First-principles data

formula  symmetry  theory  remark  top optical phonon [cm⁻¹]
Al3PAs2  I-4m2  optB88-vdW  without LO-TO splitting  423